MACE-MPA-0 (machine-learned potential) run on (110) tetragonal Ca3ZrPd4 surface [P4/mmm], 9.6 Å film finished: surface energy = 0.7 J/m²
MVS run on hexagonal Ba2AgAuSb2 [P-6m2], substitutional Si impurity at the Sb site (Si_Sb) (next to 3 Ag), 1 in 8 finished: density of states within about 0.4 eV of the Fermi level = 0.205 states/eV per atom
WC run on (010) monoclinic CrPd2Au6 surface [C2/m], 4.0 Å film (remark: not the ground state) finished: density of states within about 0.2 eV of the Fermi level = 0.674 states/eV per atom, spin polarisation near the Fermi level = 43.78 %, largest spin moment on one atom = 4.112 μB
HSE06 hybrid DFT run on CsRbTlBi, thin (010)-oriented layer, about 9 Å thick (on the ordered crystal's own axes), with Na for the outermost Rb finished: ionization potential = 2.2 eV
HSE06 hybrid DFT run on (110) tetragonal Ti3Cu2Ga surface [P4/mmm], 7.9 Å film finished: work function = 4.0 eV
r2SCAN meta-GGA run on orthorhombic Y8ON3 [C222] finished: formation energy = -1.5 eV per atom
DFT-LDA run on (100) tetragonal MgMnP surface [P4/nmm], 9.3 Å film finished: net magnetic moment = 0.8 μB per atom
WC run on chalcopyrite magnesium germanium phosphide, substitutional Bi impurity at the Mg site (Bi_Mg), 1 in 10 (remark: doubtful: it includes the strain energy of another functional's geometry) finished: substitution energy = 2.9 eV
LC-ωPBE run on monoclinic Cd4HfSnO8 [P2/m], neutral vacancy on the O sublattice (V_O) (next to 4 Cd and 1 Sn), 28-atom cell finished: computed widest gap near the Fermi level = 5.942 eV, computed gap between filled and empty levels = 5.942 eV
r2SCAN meta-GGA run on rhombohedral Ti3TaWC5 [R3m], neutral vacancy on the Ta sublattice (V_Ta), 40-atom cell (remark: doubtful: the cell's symmetry or starting geometry may have kept it from a lower structure) finished: mean outward shift of the defect site's first shell of neighbours = 0.056 Å, largest shift of a host atom = 0.077 Å
DFT-LDA run on rhombohedral MgSc2MnO6 [R-3], substitutional Ca impurity at the Mg site (Ca_Mg), 1 in 4 finished: net spin moment of the cell = 12 μB, largest spin moment on one atom = 2.880 μB
HSE06 hybrid DFT run on (11-20) trigonal RbMgIrCl6 surface [P312], 12.5 Å film finished: computed smallest direct gap = 2.509 eV
HSE06 hybrid DFT run on (100) monoclinic MnFeS3 surface [P2_1/m], 11.1 Å film (remark: doubtful: it includes the strain energy of another functional's geometry) finished: surface energy = 0.3 J/m²
DFT (PBEsol) run on monoclinic ordered Hf0.25Ti0.75O2 [Cm], substitutional Sb impurity at the Ti site (Sb_Ti) (site 2 of 3), 1 in 9 finished: net spin moment of the cell = 0.997 μB, largest spin moment on one atom = 0.081 μB
PET-OMAD-S (machine-learned potential) run on SC16 gallium arsenide, substitutional Te impurity at the Ga site (Te_Ga), 1 in 32 finished: substitution energy = 1.6 eV
AM05 run on M-fergusonite lutetium niobate, substitutional P impurity at the O site (P_O) (3-fold site), 1 in 16 finished: net spin moment of the cell = 1 μB, largest spin moment on one atom = 0.275 μB